Computed values

| Compound | Symmetry | Method | Result |
|---|---|---|---|
| Ba6Mn5O16 | Cmce | r2SCAN+U | average QTAIM charge of Ba 1.61 e; average QTAIM charge of Mn 1.93 e; average QTAIM charge of O -1.21 e |
| potassium yttrium titanium selenide K$_{3}$Y$_{3}$TiSe$_{8}$ | R$\bar{3}$m, no. 166 | r2SCAN+rVV10 | calculated E$_{g}$ (direct) 1.13 eV |
| CrNi3Rh12 | P4/mmm | r2SCAN | average Bader volume per Cr atom 9.4 Å^3; average Bader volume per Ni atom 10.4 Å^3; average Bader volume per Rh atom 14.3 Å^3 |
| C$_{10}$H$_{9}$BrN$_{2}$O$_{3}$ | P$\bar{1}$, no. 2 | r2SCAN+rVV10 | first-neighbor distance r(H–O) 1.02 Å; first-neighbor distance r(H–N) 1.03 Å; first-neighbor distance r(C–H) 1.08 Å; first-neighbor distance r(C–O) 1.23 Å; nearest-neighbour N–N distance 1.29 Å; first-neighbor distance r(C–N) 1.32 Å |